DFT results

CaMgS2 [R-3m] was studied in evGW0 from PBE, where its least direct gap by evGW0 equals 5.42 eV.

Within r2SCAN meta-GGA, Ta₄Si₅As₃ [No. 99] is found to have a formation energy of -0.5 eV per atom.

Within r2SCAN meta-GGA, the (001) face of AgPd₂Ca₂ [No. 71] is found to have a work function of 2.2 eV.

PtTe [No. 166] was studied in r2SCAN+rVV10, where its formation energy equals -0.2 eV per atom.

Within r2SCAN+rVV10, Cd₂HgCl₆ [No. 166] is found to have a magnetic moment of 0.0 μB per atom.

Ge: germanium with 1 O, 2 P and 1 H added, and 2 Ge removed, in charge state +1, structure 46f521 was studied in our DFT code (PBEsol), where its energy from the start equals 0.61 eV.

Pt₃MgO₆ [No. 65] was studied in r2SCAN meta-GGA, where its density equals 10.46 g/cm³, its energy above competing phases equals -42 meV/atom and its cohesive energy equals 4.71 eV/atom.

CuPt₃B [No. 156] was studied in r2SCAN meta-GGA, where its magnetic moment equals 0.0 μB per atom.

lithium-doped CuBr with a dopant concentration of 10^16 cm⁻³, grown at 350 °C and anion share 0.7 was studied in VASP (PBEsol with hybrid band edges) (remark: a lower limit), where its log10 of the solubility per cm³ equals 21.50.

Within our DFT code (LDA, rigid bands), CH3|Ge2Si1|H at −0.48% strain with 6×10¹² electrons per cm² is found to have a gate voltage of 1.95 V and a capacitance-equivalent thickness of 1.89 nm.

calcite-type aluminium orthoborate was studied in HSE06 hybrid DFT, where its theoretical least direct gap equals 8.05 eV.

fourfold F beside Y in HfO2, 3.2 nm on 1.4 nm of SiO2 was studied in VASP (PBEsol, Makov-Payne), where its log10 of the threshold drift in mV equals -0.773, its log10 of the gate leakage in A/cm² equals -4.05 and its log10 of the telegraph noise in µV equals 2.31.

Within r2SCAN meta-GGA, rock-salt lithium fluoride is found to have an electronic permittivity by r2SCAN of 1.99. When LiF (Fm-3m) is measured, the electronic permittivity is 2.

The (331) face of RhSi₂ [No. 225] was studied in DFT (PBE), where its surface energy equals 1.2 J/m².

SnPdPr [No. 189] was studied in r2SCAN meta-GGA, where its elongation of the equilibrium shape equals 1, its flatness of the equilibrium shape equals 1.05, its mean surface energy of the equilibrium shape equals 1.07 J/m², its formation energy of a 5 nm particle equals -0.753 eV per atom and its sphericity of the equilibrium shape equals 0.95.

The (001) face of BiYBa [No. 139] was studied in DFT (PBE), where its surface energy equals 0.2 J/m².

Within r2SCAN meta-GGA, H|Si1Ge2Si1|CH3 at +1.6% strain with 21×10¹² electrons per cm² is found to have a Stark shift of the gap of -17 meV, a gate voltage of 2.66 V and a capacitance-equivalent thickness of 1.70 nm.

a diamond (C) crystal grown at a temperature of 1700 °C with 10^19.65 boron atoms per cubic centimeter was studied in VASP (PBEsol with hybrid band edges), where its log10 of the holes per cm³ equals 17.56, its log10 of the solubility per cm³ equals 19.76 and its supersaturation equals -0.0774 eV.

Ag₄Ba₇Ge₆ [No. 65] was studied in DFT (PBE), where its volume equals 31 Å³ per atom.

osmium on the (0001) face of ruthenium (temperature 100 °C, pressure 10 Pa) was studied in RPBE (remark: counted from water less hydrogen), where its energy of adsorbed O equals -0.01 eV.

Pt₃O₄ (triplatinum tetroxide) [No. 223] was studied in r2SCAN+rVV10, where its density equals 12.42 g/cm³, its energy above competing phases equals -18 meV/atom, its cohesive energy equals 4.85 eV/atom and its states at Fermi level equals 0.60 per eV per atom. Experiment gives Pt3O4 (cubic) a density of 12.3 g/cm³.

InZn₂AgTe₄ [No. 121] was studied in r2SCAN meta-GGA, where its magnetic moment equals 0.0 μB per atom.

Within DFT (PBE), FeCo3Ni2 [Pmm2] is found to have a volume of 11 Å³ per atom.

the Ba–O pair defect (host: Al₁Ga₁₈In₁₇N₃₆, thickness: 4 nm) was studied in VASP (PBE+U), where its level above the valence edge equals 0.5976 eV and its barrier to electron capture equals 0.347 eV.

AlNaSi [No. 129] was studied in DFT (PBE), where its formation energy equals -0.1 eV per atom.

Within r2SCAN meta-GGA, Si: the Si(001) surface with 1 Cl, 3 Ge and 2 Si added, structure c558c4 is found to have an energy from the start of -2.30 eV.

Within r2SCAN+rVV10, TlRuAc₂ [No. 123] is found to have a density of 10.72 g/cm³, a cohesive energy of 4.38 eV/atom and a states at Fermi level of 0.68 per eV per atom.

half-Heusler ZrIrAs [F-43m] was studied in r2SCAN+rVV10, where its volume equals 19 Å³ per atom.

Within r2SCAN meta-GGA, SnGaSrH [No. 156] is found to have a magnetic moment of 0.0 μB per atom.

Gd2Pt6Cu2B [Amm2] was studied in r2SCAN meta-GGA, where its density equals 14.93 g/cm³, its energy above competing phases equals 19 meV/atom, its cohesive energy equals 5.90 eV/atom and its states at Fermi level equals 0.33 per eV per atom.

Within r2SCAN meta-GGA, Li5HO2 [Imm2] is found to have a theoretical least direct gap of 5.54 eV.

spinel cadmium aluminum oxide was studied in r2SCAN meta-GGA, where its volume equals 10 Å³ per atom.